{"compound": "Ga2AlB2As5", "space_group": "P1", "method": "DFT-LDA", "remark": "doubtful: it includes the strain energy of another functional's geometry", "energy relative to the Cm ordering with 42% unlike pairs [meV/atom]": -2.651}
{"compound": "Be2ZnCd2SSe4", "space_group": "Cm", "system": "P1 order with 50% unlike pairs", "method": "HSE", "energy relative to the Cm ordering with 42% unlike pairs [meV/atom]": 4.695}
{"compound": "ordered PbS0.625Se0.375", "space_group": "Cm, monoclinic", "system": "Cm-ordered, unlike-pair fraction 50%", "method": "PET-OMat-S (machine-learned potential)", "energy relative to the Cm ordering with 42% unlike pairs [meV/atom]": 0.316}
{"compound": "W2MoSe3STe2", "space_group": "P1, triclinic", "system": "Cm-ordered, unlike-pair fraction 17%", "method": "rev-vdW-DF2", "energy relative to the Cm ordering with 42% unlike pairs [meV/atom]": -6.878}